Calculated properties

hexagonal Sn2Se (space group P63/mmc, #194) / HISS (remark: without LO-TO splitting) / highest zone-center phonon frequency 144 cm⁻¹
orthorhombic Ni6SbAs (space group Cmmm, #65) / r²SCAN (remark: without LO-TO splitting) / highest zone-center phonon frequency 281 cm⁻¹
tetragonal Ta5V (space group P4/mmm, #123) / HSE (remark: without LO-TO splitting) / highest zone-center phonon frequency 215 cm⁻¹
cubic ScTiCo4 (space group F-43m, #216) / r²SCAN (remark: without LO-TO splitting) / highest zone-center phonon frequency 350 cm⁻¹
orthorhombic K2AgI2Br (space group Immm, #71) / r²SCAN (remark: without LO-TO splitting) / highest zone-center phonon frequency 135 cm⁻¹
monoclinic Sn2TiSe4Te2 (space group C2/m, #12), under 4.5 GPa pressure / r2SCAN+D3(BJ) (remark: without LO-TO splitting) / highest zone-center phonon frequency 271 cm⁻¹
tetragonal TaNi (space group P4/nmm, #129) / GGA-PBEsol (remark: without LO-TO splitting) / highest zone-center phonon frequency 226 cm⁻¹
orthorhombic Sn5Ge2Si3 (space group Imm2, #44), -2.4% (100) biaxial strain / r²SCAN (remark: without LO-TO splitting) / highest zone-center phonon frequency 422 cm⁻¹
Rh2ZnGe (space group P4/mmm) / BEEF-vdW (remark: without LO-TO splitting) / highest zone-center phonon frequency 220 cm⁻¹
orthorhombic Cu2SiSe3 (space group Imm2, #44), under 0.5 GPa pressure / GGA-PBEsol (remark: without LO-TO splitting) / highest zone-center phonon frequency 417 cm⁻¹
hexagonal YAu4Sn (space group P6/mmm, #191) / GGA-PBEsol (remark: without LO-TO splitting) / highest zone-center phonon frequency 193 cm⁻¹
monoclinic B2BrI5 (space group Pm, #6), under 6 GPa pressure / PET-OMat-S+D3(BJ) (machine-learned potential) (remark: without LO-TO splitting) / highest zone-center phonon frequency 762 cm⁻¹